DFT results

## amorphous InGaZnO$_{4}$ (a-InGaZnO$_{4}$), H atom (neighbours Zn at 1.70 Å (which has 3 O), Zn at 1.99 Å (3 O), In at 2.07 Å (5 O); nearest O at 2.62 and 2.73 Å) at an O vacancy holding one H (charge +1; as H on metal; the missing O was bonded to 1 In and 3 Zn; nearest metals Zn at 1.8 Å, Zn at 2.0 Å, In at 2.2 Å, Zn at 2.6 Å and Ga at 3.3 Å)
DFT-r2SCAN results
remark: such values missed their lab check, which had only other elements; a learned potential made the glass
quadrupolar coupling C_Q(²H): -0.036 MHz
asymmetry η$_{Q}$ of the quadrupole coupling tensor: 0.64